{"compound": "As1 Sb1 Sn1 Zn1", "space_group": "I2_12_12_1", "system": "600 K", "method": "r2SCAN+rVV10", "median mean free path of heat carriers [nm]": 83, "median phonon group velocity (heat-carrying modes) [km s⁻¹]": 2.1, "median relaxation time of heat-carrying phonons [ps]": 37}
{"compound": "LaP2 (lanthanum diphosphide)", "space_group": "Cc", "method": "r2SCAN + SOC", "remark": "The undoped crystal's own electrons and holes change the coefficient by 10 μV/K or more up to 10¹⁸ per cm³ at 600 K and up to 10¹⁹ at 900 K, and the second set's often at heavier doping and lower temperature too. Those values, of which some even have their sign reversed, hang on the gap, and on giving electrons and holes the same relaxation time. r2SCAN usually makes a gap too narrow. HSE06 gives these bands a gap of 1.02 eV", "intrinsic conductivity per unit relaxation time (σ/τ) at T = 600 K [×10¹⁸ per Ω m s]": 0.0031, "intrinsic conductivity per unit relaxation time (σ/τ) at T = 900 K [×10¹⁸ per Ω m s]": 0.063}